Simulation summary

- AlAgF6 [R-3]: SevenNet-0 (machine-learned potential) minimum optical phonon frequency ω_min at the Γ point (imaginary modes negative) 103.1 cm⁻¹
- LaZnP [P63/mmc]: GGA-PBEsol minimum optical phonon frequency ω_min at the Γ point (imaginary modes negative) 76.54 cm⁻¹
- GaAl2P3 [P3m1, No. 156]: GGA-PBEsol minimum optical phonon frequency ω_min at the Γ point (imaginary modes negative) 83.06 cm⁻¹
- β-InSe [P63/mmc, No. 194], -2% biaxial strain in the (0001) plane: r2SCAN+D3(BJ) minimum optical phonon frequency ω_min at the Γ point (imaginary modes negative) 16.20 cm⁻¹
- Cr2PtB2 [Immm, No. 71]: MACE-MPA-0 (machine-learned potential) (remark: not the ground state) minimum optical phonon frequency ω_min at the Γ point (imaginary modes negative) 178.1 cm⁻¹
- C36H30N4 [P-1, No. 2], at 2 GPa: rVV10 minimum optical phonon frequency ω_min at the Γ point (imaginary modes negative) 63.36 cm⁻¹
- LiVPtZn [F-43m]: PET-OMat-S (machine-learned potential) minimum optical phonon frequency ω_min at the Γ point (imaginary modes negative) 184.3 cm⁻¹
- C2H6N4Se2 [P21/c, No. 14], at 3 GPa: r2SCAN+D3(BJ) minimum optical phonon frequency ω_min at the Γ point (imaginary modes negative) 61.90 cm⁻¹
- CoPt3Cu4 [C2/m, No. 12]: SevenNet-l3i5 (machine-learned potential) minimum optical phonon frequency ω_min at the Γ point (imaginary modes negative) 51.59 cm⁻¹
- Mg4CoPd2Ag [R-3m, No. 166]: PET-OMat-S (machine-learned potential) (remark: not the ground state) minimum optical phonon frequency ω_min at the Γ point (imaginary modes negative) 80.70 cm⁻¹
- CH6F6N3As [R-3m, No. 166]: rVV10 minimum optical phonon frequency ω_min at the Γ point (imaginary modes negative) 49.45 cm⁻¹
- Pd3Sb2Sn3 [R-3m, No. 166]: GGA-PBEsol minimum optical phonon frequency ω_min at the Γ point (imaginary modes negative) -85.19 cm⁻¹
- GaAlSe2 [P-6m2, No. 187]: PET-OMAD-S+D3(BJ) (machine-learned potential) minimum optical phonon frequency ω_min at the Γ point (imaginary modes negative) 26.97 cm⁻¹
- La6BiSe8 [Fm-3m, No. 225]: HSE minimum optical phonon frequency ω_min at the Γ point (imaginary modes negative) 51.21 cm⁻¹
- Y4ScP5 [I4/m, No. 87]: PET-OMat-S (machine-learned potential) minimum optical phonon frequency ω_min at the Γ point (imaginary modes negative) 123.9 cm⁻¹
- MnCuCoAl [F-43m]: HSE minimum optical phonon frequency ω_min at the Γ point (imaginary modes negative) 180.8 cm⁻¹
- ZrVS2 [Pmma, No. 51]: SevenNet-l3i5 (machine-learned potential) minimum optical phonon frequency ω_min at the Γ point (imaginary modes negative) -91.98 cm⁻¹
- Ti6PdSe2 [P-62m]: PET-OMat-S (machine-learned potential) minimum optical phonon frequency ω_min at the Γ point (imaginary modes negative) 105.0 cm⁻¹
- ZnSnHg4S2Se4 [Cm, No. 8]: PET-OMat-S (machine-learned potential) minimum optical phonon frequency ω_min at the Γ point (imaginary modes negative) 20.56 cm⁻¹
- VTaGe [I4/mmm]: HSE minimum optical phonon frequency ω_min at the Γ point (imaginary modes negative) 94.37 cm⁻¹
- HfZrO4 [P-4m2, No. 115]: GGA-PBEsol minimum optical phonon frequency ω_min at the Γ point (imaginary modes negative) 98.33 cm⁻¹, mean clamped-ion dielectric constant 5.365, mean long-wavelength refractive index 2.316, refractive index difference n_e − n_o -0.115
- Ba2C2I [C2/c]: SevenNet-0 (machine-learned potential) (remark: doubtful: it relaxed to a cell whose proportions differ from the given one's by over 8%) minimum optical phonon frequency ω_min at the Γ point (imaginary modes negative) 22.69 cm⁻¹
- Pd6Au5Ag [P2/m]: GGA-PBEsol minimum optical phonon frequency ω_min at the Γ point (imaginary modes negative) 66.96 cm⁻¹
- Pd2CuSn [P4/mmm, No. 123], at 6 GPa: GGA-PBEsol minimum optical phonon frequency ω_min at the Γ point (imaginary modes negative) 112.0 cm⁻¹